Simulation summary

crystal	case	theory	remark	result
aqueous Hf(OH)3-OHf(OH)3 + F⁻ reaction (Hf–O cleavage, HfO2 cluster model)	no further explicit waters, etchant at 1 mol/L, a path on which the metal first binds the new group	LC-ωPBE-D3(BJ)/SMD//B3LYP-D4	this method missed its lab check; the metal has fewer neighbors than in many solids, so may react far more easily than its film; the metal may hold too few waters; with so few waters the separated reactants lie too high, so the etchant seems too reactive; ωB97M-V's barriers on metals are below measured ones; forms with a further bridge, which can be much lower, were left out	maximum Gibbs energy rise from the reactants or any minimum to a later transition state at 25 °C 109.7 kJ mol⁻¹; log₁₀(k_TST/s⁻¹) per bond (25 °C, [etchant] = 1 M) -6.4
monoclinic (P21/c) HfO2 with In on 12.5% of the cation sites and Nb on 12.5% of the cation sites	stress-free, one quasi-random Hf24In4Nb4O64 cell	DFT (r2SCAN)	not checked against measurements	calculated bandgap energy (counting any defect levels) 3.29 eV
GeSe2 in the amorphous state	reaction Se-Se + HF → Se-F + H-Se of one molecule with one Se-Se bond, via the lowest-energy TS located among the bonds studied	PBE0-D3(BJ) on r2SCAN+rVV10 geometries	barely checked against measurements; a learned potential made the glass; probably about 0.2 eV too low, to judge by coupled cluster on molecules	activation energy relative to the molecule's lowest-energy state next to the bond 1.60 eV
H at the Σ17 (530)[001] symmetric tilt grain boundary in bcc Mo	one solute atom per 0.87 nm²	DFT (r2SCAN)	this method missed its lab check	ΔE_seg for the lowest-energy segregation site, bulk Mo interstitial reference (negative = attractive) -0.81 eV
Li + As system (two neutral atoms in free space)	lowest electronic state found, head-on collision, vs. center-of-mass energy	scalar-relativistic PBE0	not checked against measurements	r_min at 1 eV 1.685 Å; r_min at 3 eV 1.521 Å; r_min at 10 eV 1.208 Å; r_min at 30 eV 0.915 Å; r_min at 100 eV 0.659 Å; r_min at 300 eV 0.4579 Å
gaseous CuC5F3H9O5P in the saturated vapor over solid Cu4(C3H9O3P)4(O2CCF3)4 (C3H9O3P has SMILES COP(OC)OC)	molecular crystal, space group P-1, 2 formula units per primitive cell, an ordered model of a disordered crystal	r2SCAN-D4//rev-vdW-DF2	the same calculation in rev-vdW-DF2 missed its lab check on differences between like compounds; melting and decomposition are ignored; this method overstates metal-organics' vapor pressures, on average over tenfold; a very soft mode may overstate the entropy and pressure	mole fraction at the temperature giving a vapor pressure of 1 Torr 0.80
(100) 180° domain wall decorated with a barium vacancy in tetragonal BaTiO3	under SrTiO3 epitaxial constraint on a and b, charge state -2, defect at (0, 0, 0) in paraelectric-cell coordinates, wall area per defect 65 Å², wall advancing as a flat plane	LDA on r2SCAN+rVV10 geometries	not checked against measurements; may not be converged with the cell's length	intrinsic domain-wall motion barrier (no defect) for the same wall area 0.350 eV
gaseous NiCp(OH)	name: (cyclopentadienyl)(hydroxo)nickel	ωB97M-V//ωB97X-D3(BJ)	-	energy change of the anion on relaxation from the neutral geometry -0.32 eV
the reaction AlH(CH3)2* → AlH(CH3)* + CH3* on Al/Rh-terminated RhAl(110)	-	harmonic transition-state theory on optB88-vdW//rev-vdW-DF2	the same calculation in rev-vdW-DF2 missed its lab check on barriers; a bond is so stretched that an adsorbate may be little more than its pieces; only an estimate, as no saddle converged	log10(kf/s⁻¹) at 200 °C 8.9; log10(kf/s⁻¹) at 300 °C 9.4; log10(kf/s⁻¹) at 400 °C 9.8; log10 of the reverse rate constant in s⁻¹ at 300 °C, per site at unit coverages 9.3
amorphous Si3N4 with surface densities of 4.3 NH2 and 4.3 NH per nm²	reaction N-H* + MoO2Cl2 → N-MoO2Cl* + HCl at a full inhibitor layer of HCOOH (bound by HCOOH + NH2* → CHO2* + NH3; 4.3 per nm²), 1.16 nm² surface unit cell	HSE06-D3(BJ)//r2SCAN+rVV10	not checked against measurements; its edge-sharing tetrahedra may be unusually reactive; one patch of a glass that a learned potential made; the separated products may be too high; the slab has a lower form	reaction energy from the separated reactants to the separated products -0.21 eV
gas-phase dissociative ionization e⁻ + Rh(acac) → Rh + acac⁺ (rearranged) + 2 e⁻	acac: acetylacetonato	ωB97M-V//ωB97X-D3(BJ)	not checked against measurements; a ground state's spin is unsure; spin-contaminated; an atom's spin-orbit lowering may be too small	thermodynamic energy threshold E_thr at 0 K 11.74 eV
amorphous In-Ga-Zn-O (In:Ga:Zn = 3:1:1)	Ga atom (neighbours O at 1.79, 1.82, 1.83 and 1.90 Å; nearest metal Zn at 3.16 Å), undefected host, quenched structure no. 4	LAK ΔSCF on r2SCAN geometries	not checked against measurements; a learned potential made the glass	Ga 2p core-level shift (CLS) from the mean Ga binding energy in the pristine film -0.20 eV